Computed values

Formula, Space group, System, Method, Remark, Result
TaW3Mo3N7, "Cm, monoclinic", "neutral V_W center (site 2 of 3), 42 atoms/cell", TM, -, density of states within about 0.4 eV of the Fermi energy 0.428 states/eV per atom
Ca3Ni3Ga8, "P-1, triclinic", "Si_Ga center (7-fold site), 1 out of 16", DFT (PBEsol), -, density of states within about 0.4 eV of the Fermi energy 0.370 states/eV per atom
MnNi3Te4, "P-43m, cubic", -, optB86b-vdW, not the ground state, density of states within about 0.4 eV of the Fermi energy 0.856 states/eV per atom; DOS spin polarization near EF 4.57 %; maximum spin magnetic moment on a single atom 2.641 Bohr magnetons
La4ZnCd2HgSi4, "C2, monoclinic", -, WC, -, density of states within about 0.4 eV of the Fermi energy 0.628 states/eV per atom
CaLa9Y2, "P4/mmm, tetragonal", "neutral V_La center (site 4 of 4), 24 atoms/cell", HSE06 hybrid DFT, -, density of states within about 0.4 eV of the Fermi energy 1.188 states/eV per atom
Hf4Ti3CN6, "R3m, rhombohedral", -, r2SCAN+SOC, -, density of states within about 0.4 eV of the Fermi energy 0.336 states/eV per atom
Ti5Ge3, "P63/mcm, hexagonal", "La_Ti center (15-fold site), 1 out of 20", r2SCAN meta-GGA, -, density of states within about 0.4 eV of the Fermi energy 0.722 states/eV per atom
La2Rh3ZnSi4, "P-4m2, tetragonal", "neutral V_Si center (site 2 of 3), 40 atoms/cell", DFT (PBEsol), -, density of states within about 0.4 eV of the Fermi energy 0.640 states/eV per atom
NiAs-type SnCu, -, "Au_Cu center, 1 out of 16", HSE06 hybrid DFT, -, density of states within about 0.4 eV of the Fermi energy 0.251 states/eV per atom
Ti4Ga2Sn3Ge3, "Cm, monoclinic", -, DFT (PBEsol), -, density of states within about 0.4 eV of the Fermi energy 0.404 states/eV per atom; formation energy referenced to the Amm2 phases of Ti2GaGe3 and Ti2GaSn3 42.96 meV atom⁻¹
PdAgSn4, "P4/mmm, tetragonal", -, DFT (PBEsol), doubtful, density of states within about 0.4 eV of the Fermi energy 0.463 states/eV per atom
NbPt9Zn2, "P4/mmm, tetragonal", "neutral V_Pt center (site 4 of 4), 24 atoms/cell", HSE06 hybrid DFT, -, density of states within about 0.4 eV of the Fermi energy 0.504 states/eV per atom
Ga7AlN6P2, P3m1, "neutral P vacancy (next to 4 Ga), 48-atom cell", DFT (PBEsol), -, density of states within about 0.4 eV of the Fermi energy 0.089 states/eV per atom
Fe6CoPt, "Pmmm, orthorhombic", -, WC, -, density of states within about 0.4 eV of the Fermi energy 0.779 states/eV per atom; DOS spin polarization near EF -40.67 %; maximum spin magnetic moment on a single atom 2.781 Bohr magnetons
CaTi2Ga4, I4/mmm, -, r2SCAN+rVV10, -, density of states within about 0.4 eV of the Fermi energy 0.704 states/eV per atom
ZrTi2N4, "Cmcm, orthorhombic", -, HSE12s, -, density of states within about 0.4 eV of the Fermi energy 0.026 states/eV per atom
Hf4SnGe, "P4/mcc, tetragonal", "neutral V_Hf center, 24 atoms/cell", DFT (PBEsol), -, density of states within about 0.4 eV of the Fermi energy 0.700 states/eV per atom
Ba2Fe2OS2F2, "I4/mmm, tetragonal", "neutral V_O center, 36 atoms/cell", WC, -, density of states within about 0.4 eV of the Fermi energy 0.319 states/eV per atom; DOS spin polarization near EF -78.81 %; total spin magnetic moment of the cell 30 Bohr magnetons; maximum spin magnetic moment on a single atom 3.481 Bohr magnetons
Sc2Rh6B, "Fm-3m, cubic", "neutral Rh_Sc center, 36 atoms/cell", SCAN+rVV10, -, density of states within about 0.4 eV of the Fermi energy 0.736 states/eV per atom
Zr3Nb2MoN6, "P-6m2, hexagonal", -, SG4, -, density of states within about 0.4 eV of the Fermi energy 0.441 states/eV per atom
YbCu2, "P63/mmc, hexagonal", -, DFT (PBEsol), "doubtful: the average over energy may be far from the value at the Fermi level itself, and can even change the other way", density of states within about 0.4 eV of the Fermi energy 2.778 states/eV per atom
Ta2WSe4Te2, "P3m1, trigonal", "As_Se center (site 2 of 4), 1 out of 16", DFT-LDA, doubtful: the cell's symmetry or starting geometry may have kept it from a lower structure, density of states within about 0.4 eV of the Fermi energy 0.598 states/eV per atom
Sr5Tl3, "Fmmm, orthorhombic", "Sn_Tl center (10-fold site), 1 out of 12", HSE06 hybrid DFT, -, density of states within about 0.4 eV of the Fermi energy 0.808 states/eV per atom
SCOC, "I4/mmm, tetragonal", "Te_Cl center, 1 out of 10", HSE06 hybrid DFT, doubtful, density of states within about 0.4 eV of the Fermi energy 0.140 states/eV per atom